Simulation summary

Sc2Sb2Se3S3 (Pm); r2SCAN+D3(BJ); mean electron effective mass 0.71 electron masses
SnNb6S8 (P-3), P-for-S substitution (PS) (6-fold site), 1 in 16; GGA-PBEsol; density of states within about 0.4 eV of the Fermi level 0.393 states/eV per atom
ordered Al0.75In1.25O3 (Imm2); r²SCAN; volume 11.7 Å³ per atom
PtPd3P2Te6 (P-3m1); HSE (remark: doubtful: it includes the strain energy of another functional's geometry); energy of mixing from Pd2PTe3 and Pt2PTe3 in the P-3m1 structure 5.768 meV/atom
orthorhombic TaLaO4, C-for-O substitution (CO) (site 1 of 4), 12.5% C; DFT-LDA; net spin moment of the cell 2 μB; largest spin moment on one atom 0.468 μB
BiCs2F6 (P-3m1), (10-10) surface plane, 5.6 Å film; r²SCAN; mean distance to the nearest neighbour 2.339 Å; distance between the film's outermost nuclei 3.475 Å; shortest distance between two atoms 2.121 Å
ZnAg4Sc5 (P4/mmm), (110) surface plane, 4.8 Å film; r2SCAN+D3(BJ); work function 3.67 eV
MoSi2-type AlAu2; vdW-DF3-opt1; density of states within about 0.4 eV of the Fermi level 0.236 states/eV per atom
rock-salt TaC (Fm-3m), Fe substituting for Ta, 1 in 16; HSE; density of states within about 0.4 eV of the Fermi level 0.284 states/eV per atom; spin polarisation near the Fermi level 0.36 %; largest spin moment on one atom 3.711 μB
AlBiTe3 (P2_1/m); HSE; computed smallest direct gap 0.672 eV
ordered Hg0.5Zn0.5Se0.5Te0.5 (Pmn2_1), (100) surface plane, 4.3 Å film; DFT-LDA; surface energy 0.28 J/m²
NiPt2Co (P4/mmm), (110) surface plane, 5.7 Å film; GGA-PBEsol; density of states within about 0.2 eV of the Fermi level 1.494 states/eV per atom; spin polarisation near the Fermi level -42.73 %; largest spin moment on one atom 2.002 μB
SrPdSn3 (I4mm), Zr substituting for Sr, 1 in 5; HSE (remark: doubtful: it includes the strain energy of another functional's geometry); substitution energy 2.73 eV
ScCo (Pm-3m), (110) surface, 6.5 Å film; HSE; computed band gap 0.00 eV [experiment: bulk ScCo (CsCl type, Pm-3m): band gap = 0 eV (a metal, no gap)]
NiO (Fm-3m), Au substituting for Ni, 3.7% Au; r²SCAN (remark: not the ground state); net spin moment of the cell 51 μB; largest spin moment on one atom 1.700 μB
ZrIn2Ga (I4/mmm); HSE; computed band gap 0.00 eV